Simulation summary

Within r2SCAN, NiY<sub>4</sub>Ge<sub>8</sub> [Pmm2] is found to have a theoretical density of 6.28 g/cm^3, an energy relative to competing phases of 16 meV per atom, a cohesive energy of 4.71 eV per atom and an electronic density of states at the Fermi level N(E<sub>F</sub>) of 0.31 per eV per atom.
Within r2SCAN+rVV10, Sn<sub>2</sub>H<sub>3</sub>CPO<sub>3</sub>Cl<sub>2</sub> [P-1] is found to have a theoretical density of 3.51 g/cm^3, an energy relative to competing phases of -16 meV per atom and a cohesive energy of 4.26 eV per atom.
AlB2-type YB2 [P6/mmm] was studied in r2SCAN, where its theoretical density equals 5.04 g/cm^3, its energy relative to competing phases equals -5 meV per atom, its cohesive energy equals 6.13 eV per atom and its electronic density of states at the Fermi level N(E<sub>F</sub>) equals 0.28 per eV per atom. In the lab, it shows a density of 5.05 g/cm³ (AlB2 type, calculated from lattice parameters).
Within r2SCAN, Ga<sub>2</sub>Sr<sub>3</sub>O<sub>6</sub> [Pa-3] (treated as non-magnetic) is found to have a theoretical density of 4.74 g/cm^3 and a cohesive energy of 5.22 eV per atom.
Tl2GeAs2S6 [P-3] was studied in r2SCAN+rVV10, where its theoretical density equals 5.23 g/cm^3, its energy relative to competing phases equals 31 meV per atom and its cohesive energy equals 3.34 eV per atom.
Within r2SCAN+rVV10, Ge<sub>3</sub>Se<sub>2</sub>S [P3m1] is found to have a theoretical density of 5.11 g/cm^3, an energy relative to competing phases of 73 meV per atom and a cohesive energy of 3.63 eV per atom.
Ta<sub>3</sub>TiC<sub>4</sub> [Pm-3m] was studied in r2SCAN, where its theoretical density equals 12.17 g/cm^3, its energy relative to competing phases equals 1 meV per atom, its cohesive energy equals 8.19 eV per atom and its electronic density of states at the Fermi level N(E<sub>F</sub>) equals 0.29 per eV per atom.
ZrFeSi [Pnma] was studied in r2SCAN, where its theoretical density equals 6.29 g/cm^3, its energy relative to competing phases equals -41 meV per atom, its cohesive energy equals 5.71 eV per atom and its electronic density of states at the Fermi level N(E<sub>F</sub>) equals 0.25 per eV per atom.
Within r2SCAN, Fe3NiP2 [P-62m] is found to have a theoretical density of 7.24 g/cm^3, an energy relative to competing phases of 5 meV per atom, a cohesive energy of 4.61 eV per atom and an electronic density of states at the Fermi level N(E<sub>F</sub>) of 0.43 per eV per atom.
Al<sub>2</sub>SiTe [Pna2<sub>1</sub>] was studied in r2SCAN, where its theoretical density equals 3.29 g/cm^3, its energy relative to competing phases equals 44 meV per atom and its cohesive energy equals 3.72 eV per atom.
Within r2SCAN, CuSr<sub>2</sub>Si [R3m] is found to have a theoretical density of 3.48 g/cm^3, an energy relative to competing phases of 4 meV per atom, a cohesive energy of 3.39 eV per atom and an electronic density of states at the Fermi level N(E<sub>F</sub>) of 0.70 per eV per atom.
Within r2SCAN, Ga<sub>3</sub>Cu<sub>2</sub>Dy<sub>3</sub> [Cmcm] is found to have a theoretical density of 8.63 g/cm^3, an energy relative to competing phases of 19 meV per atom and an electronic density of states at the Fermi level N(E<sub>F</sub>) of 0.56 per eV per atom.
Within r2SCAN, CdF<sub>2</sub> [P4<sub>2</sub>/mnm] is found to have a theoretical density of 5.46 g/cm^3 and a cohesive energy of 3.39 eV per atom. As measured, CdF2 (Fm-3m) has a density of 6.382 g/cm³ (293 K) and a cohesive energy of 229.8 kcal/mol.
Within r2SCAN, AuMgY [P-62m] is found to have a theoretical density of 7.61 g/cm^3, an energy relative to competing phases of -37 meV per atom, a cohesive energy of 3.82 eV per atom and an electronic density of states at the Fermi level N(E<sub>F</sub>) of 0.70 per eV per atom.
Within r2SCAN, AlNaP [C2/m] is found to have a theoretical density of 2.08 g/cm^3, an energy relative to competing phases of 12 meV per atom and a cohesive energy of 3.28 eV per atom.
Within r2SCAN, Mg2ZnS3 [Cc] is found to have a theoretical density of 2.69 g/cm^3, an energy relative to competing phases of 31 meV per atom and a cohesive energy of 3.71 eV per atom.
CsSe<sub>4</sub> [Pbcm] was studied in r2SCAN+rVV10, where its theoretical density equals 4.54 g/cm^3, its energy relative to competing phases equals -7 meV per atom and its cohesive energy equals 2.85 eV per atom.
Cd3Te2Se [P3m1] was studied in r2SCAN+rVV10, where its theoretical density equals 5.71 g/cm^3, its energy relative to competing phases equals 16 meV per atom and its cohesive energy equals 2.51 eV per atom.
Within r2SCAN, B2 AlNi [Pm-3m] is found to have a theoretical density of 6.06 g/cm^3, an energy relative to competing phases of -57 meV per atom, a cohesive energy of 4.80 eV per atom and an electronic density of states at the Fermi level N(E<sub>F</sub>) of 0.39 per eV per atom. Experimentally, it has a density of 5.9 g/cm³ (298 K).
Within r2SCAN, UO<sub>2</sub> [Fm-3m] is found to have a theoretical density of 10.96 g/cm^3, an energy relative to competing phases of 20 meV per atom and a cohesive energy of 7.39 eV per atom. In experiments on UO2 (Fm-3m), the density is 10.96 g/cm³ (293 K) and the cohesive energy is 7.303 eV per atom (heats of formation).
reidite (ZrSiO<sub>4</sub>) [I4<sub>1</sub>/a] was studied in SCAN, where its theoretical density equals 5.16 g/cm^3. When it is measured, the density is 5.16 g/cm³ (reidite, scheelite type).
Within r2SCAN, Ni6AlSn [Fm-3m] is found to have a theoretical density of 8.76 g/cm^3, an energy relative to competing phases of 34 meV per atom, a cohesive energy of 4.57 eV per atom and an electronic density of states at the Fermi level N(E<sub>F</sub>) of 0.47 per eV per atom.
Within r2SCAN+rVV10, PtBaAs<sub>2</sub> [Cmcm] is found to have a theoretical density of 8.64 g/cm^3, an energy relative to competing phases of 12 meV per atom, a cohesive energy of 4.59 eV per atom and an electronic density of states at the Fermi level N(E<sub>F</sub>) of 0.31 per eV per atom.
ThTl<sub>2</sub>Te<sub>3</sub> [C2/m] was studied in r2SCAN+rVV10, where its theoretical density equals 7.68 g/cm^3, its energy relative to competing phases equals -30 meV per atom and its cohesive energy equals 4.02 eV per atom.
Ni<sub>2</sub>KS<sub>2</sub> [I4/mmm] (treated as non-magnetic) was studied in r2SCAN, where its theoretical density equals 4.11 g/cm^3, its cohesive energy equals 3.92 eV per atom and its electronic density of states at the Fermi level N(E<sub>F</sub>) equals 1.198 per eV per atom.
SnAuCu [I4/mmm] was studied in r2SCAN, where its theoretical density equals 11.62 g/cm^3, its energy relative to competing phases equals 24 meV per atom, its cohesive energy equals 3.59 eV per atom and its electronic density of states at the Fermi level N(E<sub>F</sub>) equals 0.29 per eV per atom.
Within r2SCAN, Mn<sub>4</sub>N<sub>3</sub> [I4/mmm] is found to have a theoretical density of 6.14 g/cm^3, an energy relative to competing phases of 27 meV per atom, a cohesive energy of 4.46 eV per atom and an electronic density of states at the Fermi level N(E<sub>F</sub>) of 0.34 per eV per atom.
LaRhIn [P-62m] was studied in r2SCAN, where its theoretical density equals 8.49 g/cm^3, its energy relative to competing phases equals 14 meV per atom, its cohesive energy equals 4.73 eV per atom and its electronic density of states at the Fermi level N(E<sub>F</sub>) equals 0.77 per eV per atom.
Within HSE06, V<sub>2</sub>HoCaO<sub>6</sub> [Pc] is found to have a theoretical density of 6.15 g/cm^3 and an energy relative to competing phases of 10 meV per atom.
CoCaSi<sub>2</sub>O<sub>6</sub> pyroxene was studied in r2SCAN+U, where its theoretical density equals 3.75 g/cm^3 and its energy relative to competing phases equals -9 meV per atom.
Within PBEsol, Bi<sub>2</sub>Hg<sub>4</sub>Rb<sub>3</sub> [C2/m] is found to have a theoretical density of 7.34 g/cm^3, an energy relative to competing phases of -10 meV per atom and an electronic density of states at the Fermi level N(E<sub>F</sub>) of 0.10 per eV per atom.
SrGeN [P4/nmm] was studied in r2SCAN, where its theoretical density equals 5.19 g/cm^3, its energy relative to competing phases equals 56 meV per atom, its cohesive energy equals 4.17 eV per atom and its electronic density of states at the Fermi level N(E<sub>F</sub>) equals 0.20 per eV per atom.